At the HSE06 level, K incorporated on the Ga sublattice (KGa) in GaN (charge -1, spin 1/2, about Cs symmetry, nucleus: Ga with 4 N at 1.94 to 1.98 Å, 4.95 Å from the atom with the most spin) (remark: the isotropic part lacks core polarization) shows a principal ⁶⁹Ga hyperfine value (smallest in size) of -4.30 MHz, a principal ⁶⁹Ga hyperfine value (middle in size) of -4.84 MHz and a principal ⁶⁹Ga hyperfine value (largest in size) of -4.85 MHz.